Simulation summary

Within r²SCAN + T-matrix and Boltzmann transport, Hf_Si in Si-I (uncharged defect, hafnium relaxed away from the ideal site) (remark: this method missed its lab check) is found to have a lattice thermal conductivity κ_L (300 K, 1e17 defects/cm³) of 162 W m-1 K-1, a κ_lat(300 K) at a defect concentration of 1×10¹⁸ cm⁻³ of 149 W m-1 K-1, a lattice thermal conductivity (LTC) with 1 × 10^19 defects/cm^3 at T = 300 K of 105 W m-1 K-1 and a lattice thermal conductivity at 300 K for a defect concentration of 1 × 10²⁰ cm⁻³ of 41.4 W m-1 K-1.
Within HSE06 (partly with r²SCAN force constants) + T-matrix and Boltzmann transport, Ir_C in beta-SiC (+1 charge state, 1 × 10²⁰ defects per cm³, excluding phonon scattering by free carriers) (remark: the same calculation in r2SCAN missed its lab check on dopants that give free carriers; the defect's scattering is probably a little low; from a small supercell, whose images affect the defect strongly) is found to have a lattice thermal conductivity at 300 K with defect scattering from force-constant changes only of 302 W m-1 K-1.
Mn_Al in wurtzite AlN (charge state +2, 2 unpaired electrons, free-carrier scattering neglected, defect concentration 1 × 10²⁰ cm⁻³) was studied in r²SCAN + T-matrix and Boltzmann transport (remark: this method missed its lab check on dopants that give free carriers; the defect's scattering is probably a little low; leaves out scattering by the defect's spin or reorientation), where its κ_L (⊥ c, 300 K) equals 198 W m-1 K-1 and its κ_L ∥ c at 300 K equals 182 W m-1 K-1.
Co_C in cubic diamond (C) (+1 charge state, 1 × 10²⁰ defects per cm³, excluding phonon scattering by free carriers) was studied in PBEsol (partly with r²SCAN force constants) + T-matrix and Boltzmann transport (remark: the same calculation in r2SCAN missed its lab check on dopants that give free carriers; from a small supercell, whose images affect the defect strongly), where its phonon thermal conductivity at 300 K with mean free paths limited to 20 nm by boundary scattering equals 65.2 W m-1 K-1, its phonon thermal conductivity at 300 K with mean free paths limited to 100 nm by boundary scattering equals 179 W m-1 K-1 and its phonon thermal conductivity at 300 K with mean free paths limited to 1000 nm by boundary scattering equals 350 W m-1 K-1.
Fe on Ga's site in beta-Ga2O3 [C2/m] (octahedral Ga site, charge +2, 3 unpaired electrons, no free-carrier scattering, averaged over directions) was studied in HSE06 (partly with r²SCAN force constants) + T-matrix and Boltzmann transport (remark: the same calculation in r2SCAN missed its lab check on dopants that give free carriers; the defect's scattering is probably a little low; leaves out scattering by the defect's spin or reorientation; the change in the bonds probably reaches beyond the atoms calculated), where its lattice thermal conductivity κ_L (300 K, 1e17 defects/cm³) equals 16.2 W m-1 K-1, its κ_lat(300 K) at a defect concentration of 1×10¹⁸ cm⁻³ equals 16.2 W m-1 K-1, its lattice thermal conductivity (LTC) with 1 × 10^19 defects/cm^3 at T = 300 K equals 16.0 W m-1 K-1, its lattice thermal conductivity at 300 K for a defect concentration of 1 × 10²⁰ cm⁻³ equals 14.4 W m-1 K-1 and its lattice thermal conductivity at 300 K for a defect concentration of 1 × 10²¹ cm⁻³ equals 9.06 W m-1 K-1.
Within HSE06 (partly with r²SCAN force constants) + T-matrix and Boltzmann transport, H_i in cassiterite (SnO2) (+1 charge state, 1 × 10²⁰ defects per cm³, excluding phonon scattering by free carriers) (remark: the same calculation in r2SCAN missed its lab check on dopants that give free carriers; the defect's scattering is probably a little low) is found to have a κ_L (⊥ c, 300 K) of 36.8 W m-1 K-1 and a κ_L ∥ c at 300 K of 54.3 W m-1 K-1.
A vanadium atom occupying a Ga lattice site in rhombohedral ZnInGaO4 [R3m] (modeled as ordered, 1 x 10^20 defects per cm^3 of charge +2, ignoring phonon scattering by free carriers, mean over all directions) was studied in PBEsol (partly with r²SCAN force constants) + T-matrix and Boltzmann transport (remark: the same calculation in r2SCAN missed its lab check on dopants that give free carriers; the defect's scattering is probably a little low; the real, disordered material conducts heat much less well), where its lattice thermal conductivity at 300 K with defect scattering from force-constant changes only equals 21.1 W m-1 K-1.
S_N in beta-Si3N4 (site: N 2c (3-fold axis), charge state: +1, 1E20 defects/cc, w/o free-carrier scattering) was studied in PBEsol (partly with r²SCAN force constants) + T-matrix and Boltzmann transport (remark: the same calculation in r2SCAN missed its lab check on dopants that give free carriers; the defect's scattering is probably a little low; this method makes the pure crystal's conductivity far too high), where its κ_L (⊥ c, 300 K) equals 74.3 W m-1 K-1 and its κ_L ∥ c at 300 K equals 151 W m-1 K-1.